Computed values

We ran MS0 on 4H(b)-TaSe$_2$ (-0.8% uniaxial strain along [11-20]) and found that its density of states within about 0.4 eV of the Fermi energy is 0.529 states/eV per atom.